{"formula": "TiP4O12", "sg": "Pbcn", "xc": "DFT (r2SCAN)", "⟨q_Bader⟩(Ti) [e]": 2.47, "⟨q_Bader⟩(P) [e]": 3.88, "⟨q_Bader⟩(O) [e]": -1.50}